Simulation summary

[PBE] Fe2LaSi2 in #139, on the lattice of LaRu2Si2: mean distance to the closest neighbouring atom = 2.528 Å, average Fe-site bond length (4 nearest neighbors) = 2.341 Å